crystal & space group & system & theory & remark & result \\
\hline
rhombohedral Cu$_2$AuLa & R3m, No. 160 & (11-20) face, 4.3 Å film & r2SCAN & - & D(E) averaged from about 0.2 eV below to about 0.2 eV above E$_F$ 0.524 states/eV per atom \\
tetragonal Au$_8$V & I4/mmm, No. 139 & (001) face, 4.0 Å film & r2SCAN & not the ground state & mean nearest-neighbour distance 2.825 angstrom; film thickness measured between the outermost atomic centers 1.995 angstrom; separation of the closest pair of atoms 2.794 angstrom \\